* β-trisilicon tetranitride in P6₃/m, vacancy on the nitrogen sublattice adjacent to a phosphorus atom occupying a silicon lattice site (V_N–P_Si), charge -3, spin 1/2, on the N site with 3 Si at a mean 1.74 Å, about Cs symmetry, nucleus: N with 2 Si at 1.62 to 1.63 Å, 2.51 Å from the atom with the most spin, mean of 2 alike: r2SCAN on HSE06 geometries (remark: its atoms moved far from the named sites) CQ(¹⁴N) 0.94 MHz, atomic spin population (Voronoi partitioning) 0.044 electrons